compound	symmetry	case	theory	remark	result
CdAt2	I-42d	-	HSE06	-	theoretical electronic band gap 2.4 eV
HgCdMgS3	Cm	-	r2SCAN-L	-	theoretical E_g^dir 1.355 eV
AuNaRb3ICl2	Pm	sheared by +1.5% between the [100] and [010] axes	PET-OMAD-S (machine-learned potential)	-	E_strain 0.153 meV per atom; shear stress σ_s 0.091 GPa
AlNaPH	P6_3mc	-	HSE06	-	minimum optical phonon frequency ω_min at the Γ point (imaginary modes negative) 79.04 cm⁻¹
Lu4PAsBiSb	P2/m	-	PBEsol	-	bulk elastic modulus 77 GPa
Ca3SrS4	P4/mmm	+1.5% strain applied along the [110] axis	HSE06	without LO-TO splitting	highest optical phonon frequency at Γ 293 cm⁻¹
SbPO5	P4/nmm	-	r²SCAN	-	effective mass of electrons 0.34 m₀
W4SeS3Te4	Cm	-	PET-OMAD-S+D3(BJ) (machine-learned potential)	-	V/N 20 Å^3/atom
PtSeSO8	Cm	-	r2SCAN+D3(BJ)	-	cell length a 9.776 Å; c 4.653 Å; mass per unit volume 4.816 g/cm³; average nearest-neighbor distance 1.607 Å; angle between the a and c axes of the conventional cell 101.0 deg; distance from oxygen to the closest atom in its first coordination shell 1.417 Å
AlCoIrZr	F-43m	(001) in-plane biaxial strain of +2.4%, no out-of-plane cell relaxation	HSE06	-	theoretical electronic band gap 0.0 eV
CdSr2O2Br2	C2/m	-	r²SCAN	without LO-TO splitting	highest optical phonon frequency at Γ 566 cm⁻¹
PtCs2F4Cl2	I4/mmm	+2% strain applied along the [001] axis	r²SCAN	without LO-TO splitting	highest optical phonon frequency at Γ 561 cm⁻¹
Cd5Sn3Se8	R-3m	-1.5% biaxial strain in the (0001) plane	PET-OMat-S (machine-learned potential)	-	E_strain 2.830 meV per atom; average in-plane stress (σ_xx + σ_yy)/2 (tensile > 0) -1.210 GPa
RbZnSb	P-6m2	on the lattice of KZnSb	HSE06	-	theoretical electronic band gap 1.2 eV
AlLuY2O6	R-3	-	r²SCAN	without LO-TO splitting	highest optical phonon frequency at Γ 697 cm⁻¹
HgGa2S2Se2	C2	+1.5% shear strain between [100] and [010]	ωB97X	-	theoretical electronic band gap 6.4 eV